Calculated properties

Hf5Zn2Al (I4/mmm) by r2SCAN => calculated band gap 0.0 eV